First-principles data

Q: What does r2SCAN+D3(BJ) give for orthorhombic CaSr3K2Rb2Sb4 (space group Fmm2)?
A: The E_f is -1.0 eV per atom.